With r²SCAN, we obtain for an O vacancy (charge +1; the missing O was bonded to 2 In and 1 Ga; nearest metals Ga at 1.7 Å, In at 2.3 Å, In at 2.3 Å, Ga at 3.3 Å and Zn at 3.3 Å) in reduced-density amorphous InGaZnO$_{4}$ (ρ = 4.75 g cm⁻³) (remark: not checked against measurements; a learned potential made the glass; this form is never the stable one in HSE06) an overall ESR hyperfine broadening from In, Ga and H nuclei (standard deviation σ) of 95.4 mT, a standard deviation of the complete electron paramagnetic resonance line shape from hyperfine coupling to all indium, gallium and hydrogen nuclei but the single largest contributor of 54.1 mT and a spin-density participation ratio normalised to a cell of about 170 atoms of 0.047.